Q: What does r2SCAN meta-GGA give for tetragonal CdP<sub>2</sub>?
A: The largest Pockels coefficient is 0.09 pm/V, the largest n3r is 2.41 pm/V and the largest n3r over the permittivity along the field is 0.22 pm/V.

Q: What does r2SCAN meta-GGA give for Bi<sub>2</sub>TbO<sub>4</sub>I (space group P4/mmm, #123) (300 K)?
A: The lattice thermal conductivity within one 100 nm grain (a) is 6.0 W/(m K), the lattice thermal conductivity within one 100 nm grain (b) is 6.0 W/(m K) and the lattice thermal conductivity within one 100 nm grain (c) is 0.80 W/(m K).

Task: estimate the r2SCAN+rVV10 result for SnSr<sub>4</sub>Te<sub>5</sub> (space group I4, #79).
Answer: mean on site force constant (Sr) 64 N/m, mean on site force constant (Sn) 43 N/m and mean on site force constant (Te) 64 N/m

Q: What does r2SCAN meta-GGA give for CaB2C6 (space group Fmm2)?
A: The strongest Raman line is 1400 cm-1, the strongest Raman line percent of area is 34, the strongest Raman line efficiency is 30000 ×10⁻⁹ per cm per sr, the total Raman efficiency is 87000 ×10⁻⁹ per cm per sr and the mean electronic permittivity is 10.13.